Calculated properties

the reaction Al(Me-amd)(C2H5)2* → Al(C2H5)2* + Me-amd* on Al/Cu-terminated θ-CuAl2(101), Me-amd: N,N'-dimethylacetamidinate
functional: rev-vdW-DF2
remark: this method puts whole depositions too far uphill
reaction energy with each species adsorbed separately: 0.17 eV

gallium dangling bond back-bonded to three nitrogen atoms near the interface of SiO2 on polar GaN faces, 0.7 Å into the GaN from interface 1, the Ga face, (0001), of GaN against SiO2, total charge 0, reaction: Ga• + H2 → Ga-H + H
functional: RPBE
remark: one path at one site in one model; not checked against measurements
total-energy change from separated reactants to separated products: 1.53 eV

gas-phase ligand exchange Pt(MeCp)(CH3)3 + GeH4 → PtH(MeCp)(CH3)2 + GeH3CH3
functional: ωB97X-D3(BJ)
change in entropy from reactants to products at 298 K and 1 bar: 21.2 J/(mol K)
ZPE contribution to the enthalpy of reaction: 4.3 kJ/mol

a-SiO2 (4.1 OH/nm²), etch step (*O)3SiF + HCl(g) + NH3(g) → (*O)2SiClF + *OH + NH3(g) (HCl breaking the Si-O back bond, with NH3 as the proton's relay), Si site with initial bond lengths Si-F 1.58 Å and Si-O 1.60, 1.61, 1.63 Å, breaking the 1.63 Å bond, 1.45 nm² cell
functional: transition-state theory on HSE06-D3(BJ)//r2SCAN+rVV10
remark: r2SCAN+rVV10 missed its lab check on barriers; a higher saddle may lie on the way; a proton is already shared or passed in the adsorbed state; one patch of a glass that a learned potential made; one site of one small amorphous model; the reference surface relaxed to a lower form; the saddle covers only a later part of the step; the surface is metastable, as it has a lower form
common logarithm of the rate coefficient in s⁻¹ for crossing the barrier from the adsorbed state at 25 °C: -11.6
common logarithm of the rate coefficient in s⁻¹ for crossing the barrier from the adsorbed state at 250 °C: -1.2
common logarithm of the rate coefficient in s⁻¹ for crossing the barrier from the adsorbed state at 600 °C: 4.4